Calculated properties

With PBE, we obtain for a two-dimensional structure of As2 Pb1 Si1 in R3m, rhombohedral (1 layer thick) a calculated E_gap of 0.2 eV.

Calculations on Pb1 Se4 Sn3 in Pm3̄m, cubic with WC yield a calculated E_gap of 0.0 eV.

Calculations on phenacite-type Ge₃N₄ with PBE yield a calculated E_gap of 2.0 eV.

When bulk TaN (ε, hexagonal B35) is measured, the band gap is 0 eV (a metal, no gap). Calculations on the (112̄0) facet of WC-type TaN (8.8 Å thin film) with r2SCAN yield a calculated E_gap of 0.0 eV.